First-principles data

compound, space group, system, functional, remark, result, observed
LuIn₃ intermetallic, Pm3̄m, -, PBEsol, doubtful, DOS near EF (about ±0.2 eV) 0.414 states/eV per atom, -
Pb2TiSnO6, P4/mmm, -, revTPSS, doubtful: it includes the strain energy of another functional's geometry, E_form -1.92 eV per atom, -
ordered CuCl₀.₇₅Br₀.₂₅, P3m1, +1.2% uniaxial strain along [1-100], PBEsol, -, V/N 19.3 Å^3/atom, -
KNO₃ phase IV, Pnma, "+3% biaxial strain in the (001) plane, other dimensions held", LDA, -, calculated VBM–CBM gap 2.85 eV, -
alpha-cristobalite SiO2, P41212, -, r2SCAN, -, me* 0.54 m0, "SiO2 (amorphous): electron mass = 0.5 m_e (film, tunnelling effective mass, thermally grown thin oxide, Fowler-Nordheim tunnelling)"
NaLiAs₂F₁₂, R3̄m, -, rSCAN, doubtful: it includes the strain energy of another functional's geometry, E_form -2.57 eV per atom, -
ScSb₃Se₃Te₃, R3m, -, PET-OMat-S (machine-learned potential), doubtful: it includes the strain energy of another functional's geometry, E_form -0.43 eV per atom, -
ordered AlP₀.₂₅As₀.₇₅, R3m, -, PBE, without LO-TO splitting, ω_max(Γ) 424 cm^-1, -
Sr₂HfSnO₆ (strontium hafnium tin oxide), P4/mmm, -, SevenNet-0 (machine-learned potential), -, V/N 14.1 Å^3/atom, -
half-Heusler IrMnSb, -, "+2.4% uniaxial strain along [001], other dimensions held", TPSS, -, total magnetic moment per atom 1.04 μB per atom, "unstrained IrMnSb (C1_b half-Heusler, F-43m): saturation moment per atom = 1.27 μB"
β-TaRu, -, -, AM05, -, DOS near EF (about ±0.2 eV) 1.522 states/eV per atom; ⟨vF⟩ 3.506 10⁵ m/s, -
Ga₃AlP₂As₂, Fmm2, -, PET-OMat-S (machine-learned potential), -, V/N 22.2 Å^3/atom, -
WMoIrPt intermetallic, Pmm2, -, r2SCAN, -, V/N 15.0 Å^3/atom, -
ordered Ge₀.₂Si₀.₈C, I4̄, "-3% uniaxial strain along [110], other dimensions held", LDA, -, me* 0.29 m0, -
KBaI3, R-3, -, HSE06@PBE, -, calculated VBM–CBM gap 5.02 eV, -
AgAuS (silver gold sulfide), Fddd, "+2.4% biaxial strain in the (001) plane, other dimensions held", PBEsol, doubtful: the gap is so narrow that the bands may be inverted, hole effective mass (harmonic mean over directions) 0.704 m0, -
NaLaSn2O6, P4/mmm, -, PBEsol, -, E_form -2.19 eV per atom, -
Al5InAs3P3, P1, +1.2% uniaxial strain along [100], SevenNet-0+D3(BJ) (machine-learned potential), -, strain energy Es 0.927 meV atom⁻¹; tension-positive uniaxial stress 1.119 GPa, -
ordered In₀.₇₅Al₀.₂₅N, C2/m, +1% uniaxial strain along [010], GFN1-xTB (tight binding), -, V/N 13.4 Å^3/atom, -
GaB₄P₅, Cm, -, PBE+D3(BJ), -, E_form -0.35 eV per atom, -
K₂TaNbO₆ (potassium tantalum niobium oxide), R3m, +3% biaxial strain in the (0001) plane, PBE, -, lattice strain perpendicular to the (0001) planes -1.210 %, -
AuAg₂In intermetallic, P3m1, -2.4% biaxial strain in the (11-20) plane, PBE, -, lattice strain perpendicular to the (112̄0) planes 4.314 %, -
Zn₂AsI, P3m1, -, MACE-MPA-0+D3(BJ) (machine-learned potential), -, V/N 27.7 Å^3/atom, -
Ru, -, +1.5% biaxial strain in the (10-10) plane, EAM (force field), -, strain energy Es 5.164 meV atom⁻¹; average of the two in-plane principal stresses (tension taken as positive) 3.865 GPa, -